According to r2SCAN, ZrIrP (space group #44) has a magnetic moment of 0.0 μB/atom.

At the r2SCAN+U level, SrFe₂F₆ (space group #15) shows a magnetic moment of 0.9 μB/atom.

According to r2SCAN, NaTiF₄ (space group #60) has a magnetic moment of 0.0 μB/atom.

According to LDA, Tl₄BiO₂F₃ (space group #129) has a magnetic moment of 0.0 μB/atom.

According to r2SCAN, NaBa₂Ta₃O₁₀ (space group #119) has a magnetic moment of 0.0 μB/atom.

According to r2SCAN, Ca₂Zn₃SiP₂ (space group #194) has a magnetic moment of 0.0 μB/atom.

According to r2SCAN, Fe₈Co₂Be₅Si₅ (space group #87) has a magnetic moment of 0.0 μB/atom.

According to PBE, Rb₂PtSe₂ (space group #71) has a magnetic moment of 0.0 μB/atom.

At the r2SCAN+rVV10 level, Li₂Al₂SeSCl₄ (space group #1) shows a magnetic moment of 0.0 μB/atom.

According to r2SCAN+U, Pb₃W₂Tc₂O₁₃ (space group #8) has a magnetic moment of 0.0 μB/atom.

According to r2SCAN+U+rVV10, CoMo(OH)₆ (space group #4) (remark: the magnetic order is undecided) has a magnetic moment of 0.1 μB/atom.

According to r2SCAN+rVV10, Mg₂PCl (space group #166) has a magnetic moment of 0.0 μB/atom.

According to r2SCAN, Ti₅As₆ (space group #36) has a magnetic moment of 0.0 μB/atom.

According to PBE, Sc₆RuPd₂ (space group #189) has a magnetic moment of 0.0 μB/atom.

At the PBE level, CeZrCSe (space group #186) shows a magnetic moment of 0.0 μB/atom.

According to r2SCAN+rVV10, Li2CuAs (space group P63/mmc) has a magnetic moment of 0.0 μB/atom.